zinc-blende GaP in No. 216, Zn at the Ga position neighboring Cd at the Ga position, charge -1, spin 1/2, about Cs symmetry, nucleus: Cd with 4 P at 2.48 to 2.55 Å, part of the defect, 2.55 Å from the atom with the most spin | r²SCAN on HSE06 geometries | Voronoi spin population of the atom 0.043 electrons
beta-Si3N4 in P63/m, interstitial Ir, charge +2, spin 1/2, about Ci symmetry, nucleus: Si with 4 N at 1.72 to 1.81 Å, 3.45 Å from the atom with the most spin, mean of 2 alike | DD-PBE0 on HSE06 geometries | Voronoi spin population of the atom 0.000 electrons
HfO₂ in No. 29, La at the Hf position, charge 0, spin 1/2, about C1 symmetry, nucleus: Hf with 7 O at 2.03 to 2.27 Å, 4.01 Å from the atom with the most spin | DFT-HSE06 (remark: a lower, rearranged state exists; the electron may be partly the host's own) | Voronoi spin population of the atom 0.007 electrons | p-projected spin magnetization within the atom's PAW sphere 0.002 electrons | d contribution to the site's PAW-sphere spin magnetisation 0.003 electrons
HfZrO₄ in No. 7, Sc at the Hf position neighboring F at the O position, polar orthorhombic phase, Hf and Zr in alternate (001) planes, charge -1, spin 1/2, on the O site with 2 Hf and 1 Zr at a mean 2.11 Å, about C1 symmetry, nucleus: Sc with 6 O at 2.11 to 2.34 Å and 1 F at 2.13 Å, part of the defect, 3.97 Å from the atom with the most spin | DD-PBE0 on HSE06 geometries | Voronoi spin population of the atom 0.002 electrons
hexagonal La2O3 in P-3m1, F on O's site next to Hf on La's site, charge -1, spin 1/2, on the O site with 6 La at a mean 2.73 Å, about C1 symmetry, nucleus: La with 6 O at 2.35 to 2.91 Å and 1 F at 2.76 Å, with the most spin | DD-PBE0 on HSE06 geometries (remark: the cell is far too small for this state) | Voronoi spin population of the atom 0.123 electrons
bixbyite In₂O₃ in No. 206, vacant In site neighboring W at the In position, charge +1, spin 1/2, on the In site with 6 O at a mean 2.18 Å and the In site with 6 O at a mean 2.19 Å, about C1 symmetry, nucleus: W with 6 O at 1.78 to 2.15 Å, part of the defect, 5.44 Å from the atom with the most spin | DD-PBE0 on HSE06 geometries (remark: this charge is never the stable one) | Voronoi spin population of the atom 0.000 electrons
4H-SiC, vanadium at the Si position neighboring F at the C position, 4H polytype, charge +3, spin 1/2, on the quasi-cubic site of C and the quasi-cubic site of Si, about C1 symmetry, nucleus: Si with 4 C at 1.85 to 1.94 Å and 1 V at 2.62 Å, 2.62 Å from the atom with the most spin | DFT-HSE06 | Voronoi spin population of the atom 0.015 electrons | PAW-sphere s spin population of the atom 0.003 electrons | p-projected spin magnetization within the atom's PAW sphere -0.001 electrons | d contribution to the site's PAW-sphere spin magnetisation 0.007 electrons
zinc-blende InP in F-43m, P on In's site next to a vacancy of In, charge 0, spin 1/2, about Cs symmetry, nucleus: P with 4 In at 2.56 to 2.57 Å, 4.06 Å from the atom with the most spin | r²SCAN on HSE06 geometries (remark: a lower, rearranged state exists) | Voronoi spin population of the atom 0.041 electrons
c-Si, Mn interstitial defect neighboring a substitutional Au dopant, charge -1, spin 5/2, about C3v symmetry, nucleus: Si with 4 Si at 2.32 to 2.44 Å and 1 Mn at 2.50 Å, 2.5 Å from the atom with the most spin, mean of 3 alike | DFT-HSE06 (remark: sensitive to the k-mesh) | Voronoi spin population of the atom 0.058 electrons | PAW-sphere s spin population of the atom -0.002 electrons | p-projected spin magnetization within the atom's PAW sphere 0.010 electrons | d contribution to the site's PAW-sphere spin magnetisation 0.008 electrons
zinc-blende SiGe in F-43m, Mn on Si's site, an ordered alloy, charge -2, spin 5/2, about Td symmetry, nucleus: Si with 4 Ge at 2.39 to 2.40 Å, 7.88 Å from the atom with the most spin, mean of 12 alike | r²SCAN on HSE06 geometries (remark: a mean over unlike nuclei or directions) | Voronoi spin population of the atom 0.005 electrons
cubic Y₂O₃, Fe at the Y position, charge 0, spin 5/2, on the Y site with 6 O at a mean 2.28 Å, about S6 symmetry, nucleus: Y with 6 O at 2.24 to 2.34 Å, 3.97 Å from the atom with the most spin, mean of 6 alike | DFT-HSE06 | Voronoi spin population of the atom 0.003 electrons | p-projected spin magnetization within the atom's PAW sphere 0.002 electrons | d contribution to the site's PAW-sphere spin magnetisation 0.002 electrons | atomic f spin population ρ_f (PAW sphere) 0.001 electrons
monoclinic ZrO₂ in No. 14, Nb at the Zr position neighboring C at the O position, charge 0, spin 1/2, on the O site with 4 Zr at a mean 2.21 Å, about C1 symmetry, nucleus: Zr with 6 O at 2.04 to 2.32 Å and 1 C at 2.27 Å, 2.27 Å from the atom with the most spin | DFT-HSE06 (remark: this charge is never the stable one) | Voronoi spin population of the atom 0.026 electrons | PAW-sphere s spin population of the atom 0.003 electrons | p-projected spin magnetization within the atom's PAW sphere 0.003 electrons | d contribution to the site's PAW-sphere spin magnetisation 0.011 electrons | atomic f spin population ρ_f (PAW sphere) 0.001 electrons
alpha-quartz SiO2 in P3221, F on O's site next to Zr on Si's site, charge 0, spin 1/2, about C1 symmetry, nucleus: Zr with 3 O at 1.92 to 1.95 Å and 1 F at 2.24 Å, part of the defect and with the most spin | DD-PBE0 on HSE06 geometries (remark: this charge is never the stable one) | Voronoi spin population of the atom 0.496 electrons
cubic GaAs, Fe interstitial defect, charge +1, spin 3/2, about C3v symmetry, nucleus: Ga with 4 As at 2.41 to 2.53 Å and 1 Fe at 2.56 Å, 2.56 Å from the atom with the most spin, mean of 3 alike | DD-PBE0 on HSE06 geometries | Voronoi spin population of the atom -0.002 electrons
HfSiO4 in I41/amd, F on O's site next to Si on Hf's site, charge 0, spin 1/2, about C1 symmetry, nucleus: F with 1 Si at 1.62 Å and 1 Hf at 2.43 Å, part of the defect, 2.78 Å from the atom with the most spin | r²SCAN on HSE06 geometries | Voronoi spin population of the atom 0.040 electrons
wurtzite AlN in No. 186, Zr at the Al position neighboring Ca at the Al position, charge -1, spin 1/2, about Cs symmetry, nucleus: Al with 4 N at 1.84 to 1.90 Å, 3.21 Å from the atom with the most spin, mean of 2 alike | DD-PBE0 on HSE06 geometries | Voronoi spin population of the atom 0.011 electrons
wurtzite GaN, Sc at the Ga position neighboring Mn at the Ga position, charge -1, spin 5/2, about Cs symmetry, nucleus: Mn with 4 N at 2.06 to 2.08 Å, part of the defect and with the most spin | r²SCAN on HSE06 geometries | Voronoi spin population of the atom 4.456 electrons
rutile SnO2 in P42/mnm, Pt on Sn's site, charge +1, spin 1/2, about D2h symmetry, nucleus: Sn with 6 O at 2.05 to 2.16 Å, 3.73 Å from the atom with the most spin, mean of 4 alike | DD-PBE0 on HSE06 geometries | Voronoi spin population of the atom -0.002 electrons